At the PBE0-D3(BJ)//ωB97X-D3(BJ) level, the gas-phase dissociative electron attachment e⁻ + HI → I⁻ + H (remark: not checked against measurements) shows a thermochemical onset at 0 K of -0.03 eV.